VASP (PBEsol) gives ZnTe with dopant densities of 10^19.86 cm⁻³ for As and 10^18.7 cm⁻³ for In after growth at 1000 °C with anion share 0.32 a base-10 logarithm of the hole concentration per cm³ of 19.83, a log10 of the compensating charge density in e/cm³ of 18.02, a log₁₀ of the solute saturation concentration in cm⁻³ of 20.43 and a dopant supersaturation of -0.341 eV.
Our DFT code (r2SCAN) predicts that 4H-SiC, doped with 10^16 cm⁻³ Al, grown at 2200 °C with anion share 1 has a base-10 logarithm of the hole concentration per cm³ of 15.93, an EA − EV of 0.160 eV and a dopant supersaturation of -2.98 eV.
Our DFT code (r2SCAN) gives SnSe containing 10^19.3 Li atoms/cm³, grown at 625 °C and anion richness 0.7 (0 = anion-poor, 1 = anion-rich) a base-10 logarithm of the hole concentration per cm³ of 20.10, a log10 of the compensating charge density in e/cm³ of 15.23, a log₁₀ of the solute saturation concentration in cm⁻³ of 20.36 and a dopant supersaturation of -0.267 eV.
VASP (PBEsol) predicts that GaAs with an AlAs content of 32% and beryllium doping of 10^18.85 cm⁻³, for a growth temperature of 600 °C and an anion share of 0.5 has a base-10 logarithm of the hole concentration per cm³ of 18.85 and a dopant supersaturation of -0.455 eV.
VASP (PBEsol with hybrid band edges) gives GaAs containing 10^18.5 Be atoms/cm³, grown at 875 °C and anion richness 0.5 (0 = anion-poor, 1 = anion-rich) a base-10 logarithm of the hole concentration per cm³ of 18.50, a log₁₀ of the solute saturation concentration in cm⁻³ of 20.15 and a dopant supersaturation of -0.751 eV.
HSE (33% exact exchange) defect energies in mass action predicts that GaP, doped with 10^18.35 cm⁻³ Be, grown at 850 °C with anion share 0.5 and 10^−3.5 bar of hydrogen, annealed at 350 °C has a base-10 logarithm of the hole concentration per cm³ of 18.25, a log10 of the compensating charge density in e/cm³ of 14.75 and a dopant supersaturation of -0.295 eV.
HSE (33% exact exchange) defect energies in mass action gives CuI, doped with 10^15.1 cm⁻³ Li, grown at 200 °C with anion share 1 a base-10 logarithm of the hole concentration per cm³ of 20.66 and a dopant supersaturation of -0.487 eV.
VASP (PBEsol) gives CuInSe2:Na (17% CuInS2, [Na] = 10^15 cm⁻³, growth temperature 350 °C, anion share 1, Cu share 0.75) a base-10 logarithm of the hole concentration per cm³ of 20.66, a log10 of the compensating charge density in e/cm³ of 17.73 and a dopant supersaturation of -0.254 eV.
VASP (PBEsol) predicts that CuAlO2 grown in a hydrogen ambient (10^−0.5 bar, 1100 °C, anion share 0.6, Cu share 0) with Mg at a doping level of 10^20.7 cm⁻³ and given a post-growth anneal at 550 °C (remark: hydrogen from H2 or its compound with the anion, whichever gives it the lower chemical potential) has a base-10 logarithm of the hole concentration per cm³ of 19.29, a log10 of the compensating charge density in e/cm³ of 15.35 and a dopant supersaturation of -0.458 eV.
VASP (PBEsol) predicts that WS2 with a MoS2 content of 25% and phosphorus doping of 10^17.5 cm⁻³, for a growth temperature of 1025 °C and an anion share of 0.5 has a base-10 logarithm of the hole concentration per cm³ of 17.19, an EA − EV of 0.107 eV and a dopant supersaturation of -0.476 eV.
VASP (PBEsol) gives CdTe with 50% ZnTe, doped with 10^18.35 cm⁻³ As, grown at 950 °C with anion share 0.42 a base-10 logarithm of the hole concentration per cm³ of 18.42, a log10 of the compensating charge density in e/cm³ of 14.32, a log₁₀ of the solute saturation concentration in cm⁻³ of 19.95 and a dopant supersaturation of -0.671 eV.
VASP (PBEsol) gives GaSb containing 10^20.21 Zn atoms/cm³, grown at 450 °C and anion richness 0.6 (0 = anion-poor, 1 = anion-rich) a base-10 logarithm of the hole concentration per cm³ of 20.21, an EA − EV of 0.0105 eV, a log10 of the compensating charge density in e/cm³ of 13.85 and a dopant supersaturation of -0.222 eV.
HSE (33% exact exchange) defect energies with mass action predicts that CuI with a CuBr content of 13% and lithium doping of 10^15 cm⁻³, for a growth temperature of 350 °C and an anion share of 0.66 has a base-10 logarithm of the hole concentration per cm³ of 19.53.
HSE06 defect energies with mass action gives WS2 containing 10^20.4 Nb atoms/cm³, grown at 1000 °C and anion richness 0.85 (0 = anion-poor, 1 = anion-rich) a base-10 logarithm of the hole concentration per cm³ of 20.40 and a dopant supersaturation of -0.139 eV.
Our DFT code (r2SCAN) predicts that WSe2 containing 10^20.3 Nb atoms/cm³, grown at 700 °C and anion richness 0.65 (0 = anion-poor, 1 = anion-rich) has a base-10 logarithm of the hole concentration per cm³ of 20.30, an EA − EV of 0.0823 eV and a dopant supersaturation of -0.230 eV.
HSE06 defect energies in mass action predicts that 4H-SiC, doped with 10^17 cm⁻³ Ga, grown at 1425 °C with anion share 0.3 has a base-10 logarithm of the hole concentration per cm³ of 15.61, a log₁₀ of the solute saturation concentration in cm⁻³ of 17.47 and a dopant supersaturation of -0.269 eV.